First-principles data

[binary-encounter-Bethe (BEB) theory on G0W0 levels//ωB97X-D3(BJ)] gaseous SnH(OMe), name: hydrido(methoxo)tin (remark: not checked against measurements): Maxwellian electron-impact ionization rate coefficient at T_e = 2 eV = 4.6e-16 m³/s, Maxwellian electron-impact ionization rate coefficient at T_e = 3 eV = 3.1e-15 m³/s, Maxwellian electron-impact ionization rate coefficient at T_e = 5 eV = 1.7e-14 m³/s, Maxwellian electron-impact ionization rate coefficient at T_e = 10 eV = 7.9e-14 m³/s
[binary-encounter-Bethe (BEB) theory on Hartree-Fock orbitals with an ωB97M-V threshold] gaseous SiCl3(OSiH3), name: trichloro(siloxy)silane (remark: not checked against measurements): Maxwellian electron-impact ionization rate coefficient at T_e = 2 eV = 1.9e-16 m³/s
[binary-encounter-Bethe (BEB) theory on G0W0 levels//ωB97X-D3(BJ)] gaseous MoF3(NH2), name: amidotrifluoromolybdenum (remark: not checked against measurements): Maxwellian electron-impact ionization rate coefficient at T_e = 2 eV = 1.8e-16 m³/s, Maxwellian electron-impact ionization rate coefficient at T_e = 3 eV = 1.5e-15 m³/s, Maxwellian electron-impact ionization rate coefficient at T_e = 5 eV = 1.1e-14 m³/s, Maxwellian electron-impact ionization rate coefficient at T_e = 10 eV = 6.1e-14 m³/s
[binary-encounter-Bethe (BEB) theory on Hartree-Fock orbitals with an ωB97M-V threshold] gaseous SiH(OEt)3, name: triethoxysilane (remark: not checked against measurements): Maxwellian electron-impact ionization rate coefficient at T_e = 2 eV = 2.3e-16 m³/s, Maxwellian electron-impact ionization rate coefficient at T_e = 3 eV = 2.5e-15 m³/s
[binary-encounter-Bethe (BEB) theory on G0W0 levels//ωB97X-D3(BJ)] gaseous GaMe2(OMe), name: methoxodimethylgallium (remark: not checked against measurements): Maxwellian electron-impact ionization rate coefficient at T_e = 2 eV = 3e-16 m³/s, Maxwellian electron-impact ionization rate coefficient at T_e = 3 eV = 2.6e-15 m³/s, Maxwellian electron-impact ionization rate coefficient at T_e = 5 eV = 1.8e-14 m³/s, Maxwellian electron-impact ionization rate coefficient at T_e = 10 eV = 9.6e-14 m³/s
[binary-encounter-Bethe (BEB) theory on G0W0 levels//ωB97X-D3(BJ)] gaseous ZrCl4(OH2), name: aquatetrachlorozirconium (remark: not checked against measurements): Maxwellian electron-impact ionization rate coefficient at T_e = 2 eV = 3.6e-16 m³/s, Maxwellian electron-impact ionization rate coefficient at T_e = 3 eV = 3.6e-15 m³/s, Maxwellian electron-impact ionization rate coefficient at T_e = 5 eV = 2.6e-14 m³/s, Maxwellian electron-impact ionization rate coefficient at T_e = 10 eV = 1.4e-13 m³/s
[binary-encounter-Bethe (BEB) theory on G0W0 levels//ωB97X-D3(BJ)] gaseous Ga(CF3)3, name: tris(trifluoromethyl)gallium (remark: not checked against measurements): Maxwellian electron-impact ionization rate coefficient at T_e = 2 eV = 5.6e-17 m³/s, Maxwellian electron-impact ionization rate coefficient at T_e = 3 eV = 7.9e-16 m³/s, Maxwellian electron-impact ionization rate coefficient at T_e = 5 eV = 8.5e-15 m³/s, Maxwellian electron-impact ionization rate coefficient at T_e = 10 eV = 6.8e-14 m³/s